According to r²SCAN+rVV10, K₃Er₂BiTe₆ [C2/m, monoclinic] has a distance to the next valence band of 0.00 eV. According to DFT (r2SCAN), ZnAl₂Se₃S [P1, triclinic] has a distance to the next valence band of 0.01 eV. According to DFT (r2SCAN), HoBi₂O₄Br [P4/mmm, tetragonal] has a distance to the next valence band of 0.71 eV. According to DFT (r2SCAN), Ba2OF2 [Ibam] has a distance to the next valence band of 0.00 eV.